formula  case  method  remark  result
the reaction CHCC* → CCC* + H* on Ni(111)  -  optB88-vdW//rev-vdW-DF2  the same calculation in rev-vdW-DF2 missed its lab check  forward barrier E<sub>a</sub>,fwd, referenced to the adsorbed reactant 1.23 eV
decomposition of surface-bound AlH<sub>3</sub>Cl to surface-bound AlH<sub>3</sub> and chlorine adatom on Cu(111)  -  optB88-vdW//rev-vdW-DF2  the same calculation in rev-vdW-DF2 missed its lab check  forward barrier E<sub>a</sub>,fwd, referenced to the adsorbed reactant 0.59 eV
surface reaction Ni(CH<sub>3</sub>CH(CH<sub>3</sub>)NCHCHNC(CH<sub>3</sub>)CH<sub>3</sub>)_ads → Ni_ads + CH<sub>3</sub>CH(CH<sub>3</sub>)NCHCHNC(CH<sub>3</sub>)CH<sub>3</sub>_ads on Ni/Si-terminated NiSi(111)  -  rev-vdW-DF2  this method missed its lab check; the saddle has no imaginary mode on a rigid slab; the barrier may be far too high, as the path may not begin at the reactant's lowest pose  forward barrier E<sub>a</sub>,fwd, referenced to the adsorbed reactant 0.72 eV
reaction SiCl2N(C(CH3)(NCH3))(CH3)* → Me-amd* + SiCl2* on Sc/Si-terminated ScSi(010) (axes c < a < b)  Me-amd: N,N'-dimethylacetamidinate  optB88-vdW//rev-vdW-DF2  the same calculation in rev-vdW-DF2 missed its lab check; the program warned about an electronic state; further bonds break past the saddle  forward barrier E<sub>a</sub>,fwd, referenced to the adsorbed reactant 0.18 eV
dissociation step *HCOOH → *HCO + *OH on the (10-11) facet of Ru  -  rev-vdW-DF2  this method missed its lab check  forward barrier E<sub>a</sub>,fwd, referenced to the adsorbed reactant 0.24 eV; apparent activation energy relative to the gas-phase reactant -0.84 eV
elementary step MoO<sub>2</sub>(NH<sub>2</sub>)Cl<sub>2</sub>* → MoO<sub>2</sub>(HCl)(NH)Cl* on β-Mo<sub>2</sub>N(001) with Mo/N termination  -  optB88-vdW//rev-vdW-DF2  the same calculation in rev-vdW-DF2 missed its lab check  forward barrier E<sub>a</sub>,fwd, referenced to the adsorbed reactant 1.47 eV
COOH_ads → CO<sub>2</sub>_ads + H_ads on silicon-terminated Mo<sub>3</sub>Si(110)  -  RPBE//rev-vdW-DF2  -  forward barrier E<sub>a</sub>,fwd, referenced to the adsorbed reactant 1.14 eV
the reaction SiH3CH2CHCH2* → SiH2CH2CHCH2* + H* on Ni-terminated δ-Ni2Si(100) (axes b < a < c)  -  rev-vdW-DF2  this method missed its lab check; it probably has a faster way to split  forward barrier E<sub>a</sub>,fwd, referenced to the adsorbed reactant 0.02 eV; apparent activation energy relative to the gas-phase reactant -2.76 eV
the reaction Ti(cyclo[CCHCHCHCH])* → Ti* + cyclo[CCHCHCHCH]* on Si-terminated C54-TiSi2(111)  -  r²SCAN+rVV10//rev-vdW-DF2  the same calculation in rev-vdW-DF2 missed its lab check  forward barrier E<sub>a</sub>,fwd, referenced to the adsorbed reactant 2.42 eV
reaction Mo((CH3)3CN)2Cl* → Mo((CH3)3CN)Cl* + (CH3)3CN* on Mo(110)  -  rev-vdW-DF2  this method missed its lab check; the saddle has no imaginary mode on a rigid slab  forward barrier E<sub>a</sub>,fwd, referenced to the adsorbed reactant 0.18 eV
reaction SiCl<sub>2</sub>N(CH<sub>3</sub>)<sub>2</sub>* → SiClN(CH<sub>3</sub>)<sub>2</sub>* + Cl* on Ru/Si-terminated CsCl-type RuSi(110)  -  rev-vdW-DF2  this method missed its lab check  forward barrier E<sub>a</sub>,fwd, referenced to the adsorbed reactant 0.54 eV
Al(C<sub>2</sub>H<sub>5</sub>)Br(ads) → AlBr(ads) + C<sub>2</sub>H<sub>5</sub>(ads) on γ-TiAl(110) with Al termination  -  RPBE//rev-vdW-DF2  -  forward barrier E<sub>a</sub>,fwd, referenced to the adsorbed reactant 0.44 eV